Task: estimate the r²SCAN result for tetragonal Sc2CoAl8 in P4/mmm.
Answer: imaginary part of the interband dielectric function at 0.5 eV 30, imaginary part of the interband dielectric function at 0.75 eV 24, imaginary part of the interband dielectric function at 1 eV 28, imaginary part of the interband dielectric function at 1.25 eV 31, imaginary part of the interband dielectric function at 1.5 eV 23 and imaginary part of the interband dielectric function at 2 eV 26

Q: What does r²SCAN give for CsCl-type VMn?
A: The imaginary part of the interband dielectric function at 0.5 eV is 29, the imaginary part of the interband dielectric function at 0.75 eV is 27, the imaginary part of the interband dielectric function at 1 eV is 19, the imaginary part of the interband dielectric function at 1.25 eV is 25, the imaginary part of the interband dielectric function at 1.5 eV is 23 and the imaginary part of the interband dielectric function at 2 eV is 17.

Task: estimate the r²SCAN result for tetragonal LaCu4Zn2 in I4/mmm.
Answer: imaginary part of the interband dielectric function at 0.5 eV 72, imaginary part of the interband dielectric function at 0.75 eV 45, imaginary part of the interband dielectric function at 1 eV 34, imaginary part of the interband dielectric function at 1.25 eV 28, imaginary part of the interband dielectric function at 1.5 eV 23 and imaginary part of the interband dielectric function at 2 eV 20

Task: estimate the r²SCAN result for cubic Zn4As2P in Fd-3m.
Answer: imaginary part of the interband dielectric function at 0.5 eV 1.2, imaginary part of the interband dielectric function at 0.75 eV 7.8, imaginary part of the interband dielectric function at 1 eV 20, imaginary part of the interband dielectric function at 1.25 eV 20, imaginary part of the interband dielectric function at 1.5 eV 10 and imaginary part of the interband dielectric function at 2 eV 5.4

Q: What does r²SCAN give for trigonal Pd4Cu7Au in P-3m1?
A: The imaginary part of the interband dielectric function at 0.5 eV is 18, the imaginary part of the interband dielectric function at 0.75 eV is 17, the imaginary part of the interband dielectric function at 1 eV is 21, the imaginary part of the interband dielectric function at 1.25 eV is 21, the imaginary part of the interband dielectric function at 1.5 eV is 20 and the imaginary part of the interband dielectric function at 2 eV is 14.

Task: estimate the r²SCAN result for tetragonal Ni4ZnAl5 in P4/mmm.
Answer: imaginary part of the interband dielectric function at 3 eV 12 and imaginary part of the interband dielectric function at 5 eV 8.6

Q: What does r²SCAN give for Zr3GeB in Cmcm?
A: The imaginary part of the interband dielectric function at 0.5 eV is 42, the imaginary part of the interband dielectric function at 0.75 eV is 31, the imaginary part of the interband dielectric function at 1 eV is 24, the imaginary part of the interband dielectric function at 1.25 eV is 23, the imaginary part of the interband dielectric function at 1.5 eV is 21 and the imaginary part of the interband dielectric function at 2 eV is 15.

Task: estimate the r²SCAN result for rhombohedral Ti3CoBe8 in R3m.
Answer: imaginary part of the interband dielectric function at 3 eV 19 and imaginary part of the interband dielectric function at 5 eV 6.3

Q: What does r²SCAN give for InGa3Sn2 in Cmcm?
A: The imaginary part of the interband dielectric function at 0.5 eV is 116, the imaginary part of the interband dielectric function at 0.75 eV is 79, the imaginary part of the interband dielectric function at 1 eV is 65, the imaginary part of the interband dielectric function at 1.25 eV is 38, the imaginary part of the interband dielectric function at 1.5 eV is 26 and the imaginary part of the interband dielectric function at 2 eV is 21.

Task: estimate the r²SCAN result for cubic NbWMo2 in F-43m.
Answer: imaginary part of the interband dielectric function at 3 eV 21 and imaginary part of the interband dielectric function at 5 eV 24

Q: What does r²SCAN give for Y3Ni3Cu in Cmcm?
A: The imaginary part of the interband dielectric function at 0.5 eV is 65, the imaginary part of the interband dielectric function at 0.75 eV is 49, the imaginary part of the interband dielectric function at 1 eV is 42, the imaginary part of the interband dielectric function at 1.25 eV is 34, the imaginary part of the interband dielectric function at 1.5 eV is 24 and the imaginary part of the interband dielectric function at 2 eV is 20.

Q: What does r²SCAN give for YNi4Ga in P-6m2?
A: The imaginary part of the interband dielectric function at 0.5 eV is 110, the imaginary part of the interband dielectric function at 0.75 eV is 61, the imaginary part of the interband dielectric function at 1 eV is 46, the imaginary part of the interband dielectric function at 1.25 eV is 34, the imaginary part of the interband dielectric function at 1.5 eV is 31 and the imaginary part of the interband dielectric function at 2 eV is 19.